Calculated properties

Within r2SCAN, Cr3NiAl4 [P4/mmm] is found to have an average volume per atom of 13.3 A^3/atom. α-B2O3 [P3_121] (-3% [0001] uniaxial strain) was studied in r2SCAN (remark: doubtful), where its hole eff. mass (directional harmonic avg.) equals 3.589 m₀. Within MACE-MPA-0 (machine-learned potential), Hf4Zr2FeAs2 [Amm2] (-2% uniaxial strain along [010]) is found to have an E_strain of 3.430 meV/atom and a uniaxial stress σ (positive in tension) of -2.873 GPa. MgCu4P2 [R-3m] was studied in r2SCAN, where its theoretical band gap equals 0.00 eV. Within MACE-MPA-0 (machine-learned potential), Ba4Zr3Se10 [I4/mmm] is found to have a VRH shear modulus G of 20.53 GPa, an isotropic Young's modulus in the Voigt–Reuss–Hill (VRH) scheme of 54.27 GPa, an elastic stiffness c11 of 94.94 GPa, an elastic stiffness c12 of 27.20 GPa, an elastic stiffness c13 of 31.91 GPa and an elastic stiffness c33 of 85.25 GPa. Within MS0, MgLaCu2Sb2 [P-3m1] is found to have a theoretical band gap of 0.00 eV. Within PBEsol, SrCu3O4 [Cmmm] is found to have an incompressibility of 94 GPa. Within HSE06, Hf3Pd4Si4 [Immm] is found to have a theoretical band gap of 0.00 eV. TaAsSe [P4/nmm] was studied in WC, where its electronic DOS in a window of about ±0.2 eV centered on the Fermi energy equals 0.722 states/eV per atom. Sr6FeCoC8 [P-1] was studied in r2SCAN, where its net magnetization equals 0.11 Bohr magnetons per atom. Within optB88-vdW, Sb2InSn [P4/mmm] (biaxially strained by -3% in the (001) plane) (remark: doubtful) is found to have an E_strain of 22.58 meV/atom. NaAgSe [Cmme] was studied in HSE06, where its theoretical E_g^dir equals 3.361 eV. BeHgZn2Te4 [R3m] was studied in CAM-B3LYP, where its theoretical band gap equals 4.34 eV. Hg5ZnSe5Te [Pmm2] was studied in SevenNet-l3i5 (machine-learned potential), where its formation enthalpy equals -0.26 eV/atom. Ca3N2 [R-3c] was studied in PBEsol, where its VRH shear modulus G equals 40.05 GPa, its isotropic Young's modulus in the Voigt–Reuss–Hill (VRH) scheme equals 102.4 GPa, its elastic stiffness c11 equals 137.6 GPa, its elastic stiffness c12 equals 60.96 GPa and its elastic stiffness c13 equals 44.27 GPa. Within HSE06, ordered Sn0.5Si1.5O3 [R3] (ordered R3 structure with 50% unlike-atom pairs) (remark: doubtful: it includes the strain energy of another functional's geometry) is found to have an energy relative to the R3 ordering with 46% unlike pairs of -227.3 meV/atom.